crystal  symmetry  case  functional  remark  result
L12 Fe₃Pt  -  zinc incorporated on the platinum sublattice, 1 of 8 replaced  r2SCAN  -  DOS within ~0.4 eV of E_F 0.835 states/eV per atom; spin polarization around the Fermi energy -72.92 %; total spin moment per cell 73.07 μ_B; largest on-site spin moment 3.079 μ_B
Ge2 Si7 Sn3  Cm  -  r2SCAN  doubtful: the average over energy may be far from the value at the Fermi level itself, and can even change the other way  DOS within ~0.4 eV of E_F 0.083 states/eV per atom
hafnium nitride Hf₃N  R-3c  zirconium incorporated on the hafnium sublattice, 1 of 24 replaced  r2SCAN  -  DOS within ~0.4 eV of E_F 0.602 states/eV per atom
titanium aluminum nitride Ti₂AlN  R3m  vanadium incorporated on the titanium sublattice (site 2 of 2), 1 of 14 replaced  HSE06  -  DOS within ~0.4 eV of E_F 0.319 states/eV per atom
intermetallic Rh₂Pd  P-3m1  -  TM  -  DOS within ~0.4 eV of E_F 1.586 states/eV per atom
ruthenium iridium silicide Ru₇IrSi₈  Fmmm  neutral ruthenium vacancy defect (site 3 of 3), 32 atoms per supercell  optB88-vdW  doubtful  DOS within ~0.4 eV of E_F 0.205 states/eV per atom
L12-ordered CoPt₃  -  zirconium incorporated on the platinum sublattice, 1 of 24 replaced  PBEsol  -  DOS within ~0.4 eV of E_F 1.257 states/eV per atom; spin polarization around the Fermi energy -47.42 %; total spin moment per cell 20.03 μ_B; largest on-site spin moment 1.864 μ_B
intermetallic Hf₆FeIn₂  P-62m  silver incorporated on the indium sublattice, 1 of 6 replaced  r2SCAN  -  DOS within ~0.4 eV of E_F 0.981 states/eV per atom